First-principles data

According to HSE06, a random mixed crystal of BaxSr1−xMoO4 (x = 0.25) (I41/a) has a computed energy gap of 5.33 eV.